We ran r2SCAN on a (10-10)-cut slab of Fe2Cr (slab thickness ca. 10 Å, Miller indices {211} referred to the underlying cubic lattice) (remark: doubtful) and found that its work function is 4.37 eV.
When the cubic AlMn2Ta (110) surface [Fm-3m] (t_film = 4.2 Å) is calculated with PBEsol, the work function is 4.56 eV.
We ran LDA on a (001)-cut slab of ThN (thickness ~13 Å, Hf replacing the outermost Th atoms) (remark: doubtful) and found that its work function is 3.13 eV.
We ran PBE on the orthorhombic Cu2RhZr3 (100) surface [Cmmm] (t_film = 4.5 Å) and found that its work function is 3.62 eV.
When the orthorhombic CoRhV2Ge2 (100) surface [Pmn21] (t_film = 5.6 Å) is calculated with vdW-DF-cx, the work function is 4.65 eV.
We ran PBE on the orthorhombic AlCuNi (100) surface [Imm2] (t_film = 6.8 Å) and found that its work function is 4.33 eV.
We ran r2SCAN+rVV10 on a two-dimensional structure of orthorhombic ordered W0.5Mo0.5SeTe [Pmn21] (thickness of 3 layers) (remark: doubtful) and found that its work function is 4.54 eV.
We ran PW91 on a (100) film of Hf4PtCd (about 12 Å thick ({001} on the underlying tetragonal axes)) and found that its work function is 4.18 eV.